Simulation summary

r2SCAN+rVV10 run on Ba₂S₅SnTe [Cmc2₁, No. 36] finished: plasma frequency = 2.94 eV, RMS Fermi velocity = 9.18 ×10⁵ m/s, interconnect figure of merit ρλ = 52.5 ×10⁻¹⁶ Ω m², lowest free-carrier plasma energy = 0.18 eV, maximum plasma frequency = 5.07 eV, electrical resistivity times electron mean free path (ρ·λ) for transport along the best axis = 17.7 ×10⁻¹⁶ Ω m²